{"formula": "CHC/Rh(211) adsorption system", "xc": "rev-vdW-DF2", "net Bader charge on the adsorbate [e]": -0.48, "work function change on adsorption (one adsorbate per 1.07 nm²) [eV]": -0.15, "highest harmonic wavenumber of the adsorbate [cm-1]": 2975}
{"formula": "loss of one H atom from surface-bound Ru(CH₃CH(CH₂)CH₃)Cl(CO)₃ yielding Ru(CH₃C(CH₂)CH₃)Cl(CO)₃ and H adsorbates on aluminum-terminated RuAl(100)", "xc": "harmonic transition-state theory on rev-vdW-DF2", "remark": "this method missed its lab check on barriers; the barrier may be too low, as DFT didn't follow the whole path; a much lower path may exist; no saddle was found on the path", "log10 of the forward rate constant in s⁻¹ (200 °C)": 0.4, "log10 of the forward rate constant in s⁻¹ (300 °C)": 2.6, "log10 of the forward rate constant in s⁻¹ (400 °C)": 4.2, "log10 of the backward rate constant in s⁻¹ (300 °C, per site at unit coverages)": 5.2}
{"formula": "reaction Ru(cymene)(chd)* → Ru(cyclo[C(C(CH3)2)CHCHC(CH3)CHCH])(chd)* + H* on Ru(0001) precovered with 0.6 cymene per nm²", "case": "1.59 nm² cell, chd: 1,3-cyclohexadiene, cymene: p-cymene", "xc": "harmonic transition-state theory on RPBE//rev-vdW-DF2", "remark": "may be too fast, as any rise to the separated fragments isn't counted; the reactant is unbound in this method, so this means little", "log10 of the forward rate constant in s⁻¹ (200 °C)": 9.4, "log10 of the forward rate constant in s⁻¹ (300 °C)": 10.0, "log10 of the forward rate constant in s⁻¹ (400 °C)": 10.5}
{"formula": "thallium at the Σ5 (310)[001] symmetric tilt grain boundary in fcc gold", "case": "one Au atom replaced by solute per 0.54 nm² of GB, 1.3 Å from the boundary plane", "xc": "DFT (r2SCAN)", "remark": "this method missed its lab check", "segregation energy from a substitutional site in bulk Au (negative if bound) [eV]": -0.52}
{"formula": "a-InGaZnO (In:Ga:Zn = 1:1:2)", "case": "O atom (neighbours Zn at 1.90 Å (which has 4 O), Zn at 2.17 Å (5 O), In at 2.20 Å (4 O), In at 2.34 Å (6 O); 2.48 Å from the defect) at interstitial H (charge -1; as H on metal; nearest metals Zn at 1.8 Å, In at 1.9 Å, Zn at 2.9 Å, Ga at 3.0 Å and Zn at 3.2 Å)", "xc": "r²SCAN ΔSCF", "remark": "not checked against measurements; a learned potential made the glass; usually not the lowest form at this charge; without the cell's charged background, about 0.2 eV higher per unit of positive charge", "core-level O 1s binding-energy shift (relative to its element's mean in the defect-free film) [eV]": -0.76}
{"formula": "formation of singlet trigonal bipyramidal [AlCl₂(OH)(H₂O)₂] from singlet octahedral [AlCl₂(OH)(H₂O)₃] in aqueous solution", "case": "atom balance closed with H2O(liq)", "xc": "PBE0-D3(BJ)/SMD//B3LYP-D4 with no outer waters", "remark": "not checked against measurements", "standard Gibbs energy change at 25 °C [kJ/mol]": -7.8}
{"formula": "reaction Mo(CH2CHCH2)Cp(CO)2* + O* → Mo(CH2CHCH2)(CO)2* + cyclo[CH(O)CHCHCHCH]* on Mo(321)", "xc": "r²SCAN+rVV10//rev-vdW-DF2", "remark": "this method puts whole depositions too far uphill", "reaction energy (each species adsorbed separately) [eV]": 0.33}
{"formula": "a-HfO₂ with a surface OH coverage of 6.7 per nm²", "case": "reaction O-H* + MoO2Cl2 → O-MoO2Cl* + HCl at a full inhibitor layer of trimethoxy(propyl)silane (bound by Si(nPr)(OMe)3 + H* → SiC5H13O2* + CH4O; 2.5 per nm²), 1.19 nm² supercell, gas pressure 10 Pa", "xc": "transition-state theory on optB88-vdW//r²SCAN+rVV10", "remark": "not checked against measurements; from a constrained structure, not a true saddle; one patch of a glass that a learned potential made; other bonds change too; with estimated vibrations", "log10 of the net rate per site in s⁻¹, ignoring competing reactions (250 °C)": -9.9, "log10 of the net rate per site in s⁻¹, ignoring competing reactions (400 °C)": -7.8, "log10 of the net rate per site in s⁻¹, ignoring competing reactions (550 °C)": -6.5}